DFT results

SiC (F-43m), C vacancy at the C core of the 30° Shockley partial, Burgers vector 1/6⟨112⟩, line along ⟨110⟩, glide plane (111), core structure: glide set, with its core atoms paired along the line, one defect per 12.3 Å of line
functional: r²SCAN
remark: this method missed its lab check in Si
binding energy to the dislocation (positive = attractive) at a Fermi level 0.49 eV above the VBM: 2.34 eV
binding energy to the dislocation (positive = attractive) at a Fermi level 1.72 eV above the VBM: 3.78 eV

aluminium arsenide (F4̄3m, No. 216), interstitial H at the core of the 30° Shockley partial dislocation with As core atoms, Burgers vector 1/6⟨112⟩, line along ⟨110⟩, glide plane (111), core structure: glide set, with its core atoms paired along the line, one defect per 16.1 Å of line
functional: HSE06 on r2SCAN geometries
remark: the same calculation in r2SCAN missed its lab check in Si; includes the potential of a charged line, which depends on the cell
binding energy to the dislocation in charge state -1 (positive = attractive): 1.37 eV
binding energy to the dislocation in charge state +1 (positive = attractive): 0.14 eV

gallium(III) arsenide (F4̄3m, No. 216), Ni substituting for Ga at an undissociated screw dislocation, Burgers vector 1/2⟨110⟩, line along ⟨110⟩, core structure: glide set, reconstructed with a double period, one defect per 16.0 Å of line
functional: r²SCAN
remark: this method missed its lab check in Si
binding energy to the dislocation in charge state -1 (positive = attractive): 0.49 eV
binding energy to the dislocation in charge state 0 (positive = attractive): 0.53 eV

elemental silicon (Fd3̄m, No. 227), substitutional Cr on the Si site at the interstitial-type Frank partial dislocation, Burgers vector 1/3⟨111⟩, line along ⟨110⟩, fault plane (111), core structure: 5/7 ring, with every atom fourfold, one defect per 15.4 Å of line
functional: HSE06 on r2SCAN geometries
remark: the same calculation in r2SCAN missed its lab check
binding energy to the dislocation in charge state 0 (positive = attractive): 1.72 eV
binding energy to the dislocation in charge state -1 (positive = attractive): 1.94 eV

C (Fd-3m), interstitial H at the 30° Shockley partial, Burgers vector 1/6⟨112⟩, line along ⟨110⟩, glide plane (111), core structure: glide set, with its core atoms paired along the line, one defect per 10.1 Å of line
functional: r²SCAN
remark: this method missed its lab check in Si; the core shifts or is rebuilt, so it depends on the defects' spacing
binding energy to the dislocation (positive = attractive) at a Fermi level 0.07 eV above the VBM: 2.54 eV
binding energy to the dislocation (positive = attractive) at a Fermi level 4.16 eV above the VBM: 3.86 eV

gold (Fm3̄m, No. 225), substitutional Y on the Au site at the 1/2⟨110⟩ 60° dislocation, b = 1/2⟨110⟩, line direction ⟨110⟩, slip plane (111), defect spacing of 8.7 Å along the line
functional: GGA-PBEsol
remark: the same calculation in r2SCAN missed its lab check in other metals
dislocation binding energy E_b (E_b > 0 means attraction): 0.32 eV

GaN (P63mc), interstitial O at the threading edge (a-type) dislocation, Burgers vector 1/3⟨11-20⟩, line along [0001], glide plane (1-100), core structure: 8 ring, one defect per 10.4 Å of line
functional: r²SCAN
remark: this method missed its lab check in Si; the clean core has a lower form, which was corrected for; the core shifts or is rebuilt, so it depends on the defects' spacing
binding energy to the dislocation in charge state 0 (positive = attractive): 5.13 eV
binding energy to the dislocation in charge state +2 (positive = attractive): 4.10 eV
binding energy to the dislocation in charge state +1 (positive = attractive): 4.61 eV

wolfram (Im3̄m, No. 229), Au solute substituting for W at the screw dislocation with Burgers vector 1/2⟨111⟩, b = 1/2⟨111⟩, line direction ⟨111⟩, defect spacing of 8.2 Å along the line
functional: r2SCAN on PBEsol geometries
remark: this method missed its lab check
dislocation binding energy E_b (E_b > 0 means attraction): 1.32 eV

GaSb (F-43m), Fe on Ga's site at the Ga core of the 90° Shockley partial, Burgers vector 1/6⟨112⟩, line along ⟨110⟩, glide plane (111), core structure: glide set, with the double-period reconstruction, one defect per 17.3 Å of line
functional: r²SCAN
remark: this method missed its lab check in Si; includes the potential of a charged line, which depends on the cell
binding energy to the dislocation (positive = attractive) at a Fermi level 0.07 eV above the VBM: 0.16 eV
binding energy to the dislocation (positive = attractive) at a Fermi level 0.37 eV above the VBM: 0.09 eV

tantalum metal (Im3̄m, No. 229), He interstitial at a ⟨100⟩ edge dislocation, slip vector ⟨100⟩ on (011), line sense along ⟨011⟩, one defect per 9.3 Å of dislocation length
functional: GGA-PBEsol
remark: the same calculation in r2SCAN missed its lab check
dislocation binding energy E_b (E_b > 0 means attraction): 1.51 eV

germanium (Fd3̄m, No. 227), Na_i at the core of the undissociated screw dislocation, Burgers vector 1/2⟨110⟩, line along ⟨110⟩, core structure: glide set, reconstructed with a double period, one defect per 16.1 Å of line
functional: HSE06 on r2SCAN geometries
remark: the same calculation in r2SCAN missed its lab check in Si; the clean core has a lower form, which was corrected for; an electronic state is unsure
binding energy to the dislocation (positive = attractive) at a Fermi level 0.17 eV above the VBM: 1.10 eV
binding energy to the dislocation (positive = attractive) at a Fermi level 0.42 eV above the VBM: 1.10 eV